r²SCAN run on Ca₂NiRh₄B₄ (space group #69) finished: Fermi-level DOS projected onto Ca 3d orbitals (per eV per Ca atom) = 0.047, Fermi-level DOS projected onto Ni 3d orbitals (per eV per Ni atom) = 0.22, Fermi-level DOS projected onto Rh 4d orbitals (per eV per Rh atom) = 0.088, Fermi-level DOS projected onto B 2p orbitals (per eV per B atom) = 0.084
r2SCAN+rVV10 run on Zr₃PTe₃ (space group #11) finished: Fermi-level DOS projected onto Zr 4d orbitals (per eV per Zr atom) = 0.75, Fermi-level DOS projected onto P 3p orbitals (per eV per P atom) = 0.052, Fermi-level DOS projected onto Te 5s orbitals (per eV per Te atom) = 0.008, Fermi-level DOS projected onto Te 5p orbitals (per eV per Te atom) = 0.14
r2SCAN+rVV10 run on CuNb₄C₂S₄ (space group #156) finished: Fermi-level DOS projected onto Cu 3d orbitals (per eV per Cu atom) = 0.11, Fermi-level DOS projected onto Nb 4d orbitals (per eV per Nb atom) = 0.47, Fermi-level DOS projected onto C 2p orbitals (per eV per C atom) = 0.094, Fermi-level DOS projected onto S 3p orbitals (per eV per S atom) = 0.20
r²SCAN run on ZrAu₂Al₂ (space group #129) finished: Fermi-level DOS projected onto Zr 4d orbitals (per eV per Zr atom) = 1.04, Fermi-level DOS projected onto Au 5d orbitals (per eV per Au atom) = 0.083, Fermi-level DOS projected onto Al 3p orbitals (per eV per Al atom) = 0.21
r²SCAN run on Sc4TiAl (space group Cmmm) finished: Fermi-level DOS projected onto Sc 3d orbitals (per eV per Sc atom) = 1.08, Fermi-level DOS projected onto Ti 3d orbitals (per eV per Ti atom) = 0.71, Fermi-level DOS projected onto Al 3p orbitals (per eV per Al atom) = 0.21
r²SCAN run on Sc2Co (space group I4/mmm) finished: Fermi-level DOS projected onto Sc 3d orbitals (per eV per Sc atom) = 0.40, Fermi-level DOS projected onto Co 3d orbitals (per eV per Co atom) = 0.092
r²SCAN run on La₄RhPd₂ (space group #8) finished: Fermi-level DOS projected onto La 5d orbitals (per eV per La atom) = 0.89, Fermi-level DOS projected onto La 4f orbitals (per eV per La atom) = 0.081, Fermi-level DOS projected onto Rh 4d orbitals (per eV per Rh atom) = 0.21, Fermi-level DOS projected onto Pd 4d orbitals (per eV per Pd atom) = 0.090
r²SCAN run on SrMg2Pd2Sn2 (space group R-3m) finished: Fermi-level DOS projected onto Sr 4d orbitals (per eV per Sr atom) = 0.26, Fermi-level DOS projected onto Pd 4d orbitals (per eV per Pd atom) = 0.30, Fermi-level DOS projected onto Sn 5s orbitals (per eV per Sn atom) = 0.026, Fermi-level DOS projected onto Sn 5p orbitals (per eV per Sn atom) = 0.79
r²SCAN run on Hf₅TiZn₄ (space group #123) finished: Fermi-level DOS projected onto Hf 5d orbitals (per eV per Hf atom) = 0.71, Fermi-level DOS projected onto Ti 3d orbitals (per eV per Ti atom) = 1.03, Fermi-level DOS projected onto Zn 3d orbitals (per eV per Zn atom) = 0.011
r2SCAN+rVV10 run on Sr2Pd3PtBi4 (space group P-4m2) finished: Fermi-level DOS projected onto Sr 4d orbitals (per eV per Sr atom) = 0.38, Fermi-level DOS projected onto Pd 4d orbitals (per eV per Pd atom) = 0.27, Fermi-level DOS projected onto Pt 5d orbitals (per eV per Pt atom) = 0.38, Fermi-level DOS projected onto Bi 6s orbitals (per eV per Bi atom) = 0.048, Fermi-level DOS projected onto Bi 6p orbitals (per eV per Bi atom) = 0.50
r²SCAN run on Ca₂Ir₂GaAl₃ (space group #8) finished: Fermi-level DOS projected onto Ca 3d orbitals (per eV per Ca atom) = 0.30, Fermi-level DOS projected onto Ir 5d orbitals (per eV per Ir atom) = 0.38, Fermi-level DOS projected onto Ga 4s orbitals (per eV per Ga atom) = 0.045, Fermi-level DOS projected onto Ga 4p orbitals (per eV per Ga atom) = 0.43, Fermi-level DOS projected onto Al 3p orbitals (per eV per Al atom) = 0.41
r²SCAN run on ZrMn2CP (space group Cmcm) finished: Fermi-level DOS projected onto Zr 4d orbitals (per eV per Zr atom) = 0.38, Fermi-level DOS projected onto Mn 3d orbitals (per eV per Mn atom) = 0.83, Fermi-level DOS projected onto C 2p orbitals (per eV per C atom) = 0.14, Fermi-level DOS projected onto P 3p orbitals (per eV per P atom) = 0.17